An N atom (bonded to 1 Si at 1.71 Å and 3 Ga at 2.00 to 2.13 Å; bonded to the added Si; 1.5 Å into the GaN from the interface at the Ga face (0001) of GaN) at a Ga dangling bond (backed by three N) with Si in place of the Ga (charge +2; 1.4 Å into the GaN from the interface at the Ga face (0001) of GaN) in a stack of Al$_{2}$SiO$_{5}$/GaN(0001) interface was studied in DFT-HSE06 (remark: one small model of the interface), where its IAO atomic charge of nitrogen in the electronic ground state equals -0.91 e.
An N atom (bonded to 1 H at 1.02 Å, 1 Al at 1.92 Å and 2 Ga at 1.94 to 1.97 Å; 3.6 Å from the defect's centre; 0.9 Å into the Al0.25Ga0.75N from the interface at the N face (000-1) of Al0.25Ga0.75N) at an N vacancy (charge +3; 2.3 Å into the amorphous Si3N4 from the interface at the N face (000-1) of Al0.25Ga0.75N) in a stack of Si$_{3}$N$_{4}$ on polar-face Al$_{0.25}$Ga$_{0.75}$N was studied in DFT-HSE06 (remark: one small model of the interface; includes a wider rearrangement of the stack; atoms move off their sites; the defect has rebonded away from its first site; a lower structure may be missing), where its IAO atomic charge of nitrogen in the electronic ground state equals -0.88 e.
An added N atom (bonded to 1 O at 1.45 Å, 1 Ga at 1.91 Å, 1 Zn at 1.96 Å and 1 In at 2.17 Å; 2.2 Å into the amorphous InGaZnO4 from the interface) at an O vacancy with added N (charge +1; 2.2 Å into the amorphous InGaZnO4 from the interface) in a stack of a-SiO$_{2}$/a-InGaZnO$_{4}$ stack (model 2) was studied in DFT-HSE06 (remark: one small model of the interface; includes a wider rearrangement of the stack; atoms move off their sites), where its IAO atomic charge of nitrogen in the electronic ground state equals -0.71 e.
An N atom (bonded to 3 Si at 1.69 to 1.79 Å; 4.5 Å from the defect's centre; 0.7 Å into the amorphous Si2N2O from the interface) at an N vacancy (charge -1; 3.2 Å into the amorphous Si2N2O from the interface) in a stack of Si2N2O on Si(001) was studied in DFT-HSE06 (remark: one small model of the interface), where its IAO atomic charge of nitrogen in the electronic ground state equals -1.12 e.
Within DFT-HSE06, an N atom (bonded to 3 Si at 1.72 to 1.94 Å; 2.5 Å from the defect's centre; 0.8 Å into the amorphous Si3N4 from the interface) at interstitial H (charge -1; 1.0 Å into the Si from the interface) in a stack of Si$_{3}$N$_{4}$/Si(001) (remark: one small model of the interface) is found to have an IAO atomic charge of nitrogen in the electronic ground state of -1.09 e.
Within DFT-HSE06, an N atom (bonded to 3 Ga at 1.84 to 1.86 Å; 0.0 Å from the defect's centre; 0.8 Å into the GaN from the interface at the N face (000-1) of GaN) at an N dangling bond (backed by three Ga) (charge -1; 0.8 Å into the GaN from the interface at the N face (000-1) of GaN) in a stack of Si3N4 on the polar faces of GaN (remark: one small model of the interface) is found to have an IAO atomic charge of nitrogen in the electronic ground state of -0.93 e.